Simulation summary

Crystal; Space group; Method; Shear modulus [GPa]; Young's modulus [GPa]
Mg2CdTe3; I-4m2; r2SCAN+rVV10; 13; 36
rubidium trisulfide (Rb2S3); Cmc2_1, #36; PBEsol; 9; 22